DFT results

Crystal, Symmetry, Case, Method, Surface energy [J/m2]
CaNbRh2(110), "P4/mmm, No. 123", film thickness 11.1 Å, rVV10, 1.45